Simulation summary

HSE06@PBE predicts that the (11-20) facet of ordered AlP<sub>0.5</sub>As<sub>0.5</sub> (P3m1) (7.8 Å film) has a calculated bandgap energy of 2.49 eV. PBE predicts that a freestanding sheet of CdTeMoO<sub>6</sub> (P-42<sub>1</sub>m) (1 layer) (remark: doubtful: it includes the strain energy of another functional's geometry) has a formation enthalpy of -1.37 eV per atom. PBE gives the (11-20) surface of TiTaNbC3 (P3m1) (7.7 Å film) a workfunction of 3.84 eV. LDA predicts that the (11-20) surface of HfZrNbN3 (P3m1) (9.5 Å film) has a workfunction of 2.95 eV. PBEsol gives the (0001) facet of β-Sn<sub>3</sub>N<sub>4</sub> (5.2 Å film) a surface energy of 1.73 J/m². LDA predicts that a neutral S vacancy in Pb2SSe (P4/nmm) (32-atom cell) has a calculated gap between the highest occupied and lowest unoccupied levels of 0.000 eV. PBE predicts that the (100) facet of HfTi<sub>5</sub>N<sub>6</sub> (C2/m) (19.4 Å film) has an average distance from each atom to its closest neighbor of 2.103 Å, a height difference between the highest and lowest nuclei in the film of 17.40 Å and a separation of the closest pair of atoms of 2.050 Å. mBJ predicts that magnesium substituting for silicon (Mg<sub>Si</sub>) (site 2 of 3) in ordered Ge<sub>0.4</sub>Si<sub>0.6</sub> (C2/m) (1 in 18) has a calculated largest gap near E<sub>F</sub> of 0.839 eV and a calculated gap between the highest occupied and lowest unoccupied levels of 0.000 eV. SevenNet-l3i5 (machine-learned potential) gives ZrTiN<sub>2</sub>O (Cc) a mean atomic volume of 11.9 A^3/atom. PBE gives a thin film exposing the (010) face of YScInN<sub>3</sub> (about 7 Å thick (on the ordered crystal's own axes), with Ga for the outermost Y) an E<sub>vac</sub> − E<sub>VBM</sub> of 4.64 eV. PBE+D3(BJ) predicts that a neutral In interstitial in InGaSSe (P3m1) (32-atom cell) has a greatest distance moved by any host atom of 0.433 Å. LDA gives MgPbO<sub>2</sub> (P4mm) a calculated minimum direct energy gap of 2.184 eV. PBE gives D023 HfAl<sub>3</sub> an electronic density of states near the Fermi level (within about 0.4 eV) of 0.285 states/eV per atom. PBE predicts that the (10-11) facet of trigonal Te (P3<sub>2</sub>21) (11.6 Å film) (remark: doubtful: it includes the strain energy of another functional's geometry) has a surface energy of 0.31 J/m². PBEsol gives tellurium substituting for chlorine (Te<sub>Cl</sub>) in ordered RbCl<sub>0.5</sub>I<sub>0.5</sub> (P4/mmm) (1 in 8) a total spin magnetic moment of the cell of 1 Bohr magnetons. PBEsol gives the (11-20) facet of Ge<sub>3</sub>C (P3m1) (3.6 Å film) an electronic density of states near the Fermi level (within about 0.2 eV) of 0.428 states/eV per atom. PBE gives niobium substituting for titanium (Nb<sub>Ti</sub>) in δ-TiN (1 in 16) a substitution energy of 1.55 eV. HSE06@PBE gives the (111) facet of fluorite CdF<sub>2</sub> (Fm-3m) (6.3 Å film) an E<sub>vac</sub> − E<sub>VBM</sub> of 9.96 eV. Experimentally, CdF2 (Fm-3m) has an ionisation energy of 11.7 eV (photoemission threshold, UPS). LDA predicts that the (11-20) facet of ordered Mg<sub>0.5</sub>Cd<sub>0.5</sub>Te (P3m1) (4.6 Å film) has an electron affinity of 3.53 eV. PBEsol predicts that V<sub>3</sub>Cr<sub>3</sub>Si<sub>2</sub> (R32) has a formation enthalpy of -0.52 eV per atom. PBEsol gives the (110) surface of WGe2 (I4/mmm) (4.7 Å film) a calculated bandgap energy of 0.00 eV. HSE06@PBE predicts that the (100) surface of Ba2CaB2O6 (C2/m) (4.2 Å film) has a calculated bandgap energy of 3.73 eV. PET-OMat-S (machine-learned potential) predicts that the (100) facet of ordered PbTe<sub>0.25</sub>S<sub>0.25</sub>Se<sub>0.5</sub> (I4/mmm) (12.3 Å film) has a surface energy of 0.09 J/m². rVV10 predicts that a sheet of C (Fmmm) (2 layers) (remark: without LO-TO splitting) has a highest-frequency Γ mode without LO–TO splitting of 1554 cm^-1. PBEsol gives the (11-20) facet of ferroelectric LiTaO<sub>3</sub> (10.3 Å film) an E<sub>vac</sub> − E<sub>VBM</sub> of 6.80 eV. revTPSS predicts that the (11-20) surface of B3As2Sb (P3m1) (3.5 Å film) has an E<sub>vac</sub> − E<sub>VBM</sub> of 5.21 eV. HSE06 gives gallium substituting for cadmium (Ga<sub>Cd</sub>) in a sheet of CdBr<sub>2</sub> (1 in 12) a calculated largest gap near E<sub>F</sub> of 2.173 eV, a calculated gap between the highest occupied and lowest unoccupied levels of 1.093 eV, a total spin magnetic moment of the cell of 1 Bohr magnetons and a largest single-site spin moment (m<sub>max</sub>) of 0.402 Bohr magnetons. PBEsol predicts that the (100) facet of Ga<sub>2</sub>InAsSb<sub>2</sub> (I-4m2) (11.0 Å film) has a surface energy of 0.29 J/m². r²SCAN predicts that Pb substituting for Ga in K2NaGaAs2 (C2/c) (1 in 4) (remark: doubtful) has a total spin magnetic moment of the cell of 0.227 Bohr magnetons and a largest single-site spin moment (m<sub>max</sub>) of 0.020 Bohr magnetons. r²SCAN predicts that neutral antisite arsenic on the tungsten sublattice (As<sub>W</sub>) (6-fold site) in W<sub>2</sub>As<sub>3</sub> (C2/m) (30-atom cell) has an electronic density of states near the Fermi level (within about 0.4 eV) of 0.365 states/eV per atom. HSE06 gives ordered Sn<sub>0.2</sub>Si<sub>0.3</sub>Ge<sub>0.5</sub>C (C2) a calculated bandgap energy of 2.06 eV. PBE0@PBE gives the (11-20) facet of LaLuO<sub>3</sub> (P3m1) (5.6 Å film) an E<sub>vac</sub> − E<sub>VBM</sub> of 5.83 eV.